Computed values

Within BEEF-vdW, Ni₂CaSb₂ (#139) is found to have a cell volume per atom of 21 Å³ per atom.

In₃Y₃Se₂S₄ (#1) was studied in LDA, where its calculated bandgap energy equals 0.5 eV.